We ran DFT-r2SCAN on an O atom (bonded to 1 In and 3 Zn; 3.95 Å from the defect) at interstitial H (charge -1; as a hydroxyl; nearest metals Zn at 2.5 Å, Ga at 2.6 Å, Ga at 2.6 Å, Zn at 2.7 Å and In at 3.0 Å) in a-InGaZnO4 (remark: such values missed their lab check; a learned potential made the glass; it may ionize in a larger cell; metals trap two of the electrons, and in HSE06 such forms are almost never as stable as charge +1; includes a lasting rearrangement of the glass) and found that its C_Q (e²qQ/h) of ¹⁷O is 3.19 MHz and its asymmetry parameter of the nuclear quadrupole interaction is 0.34.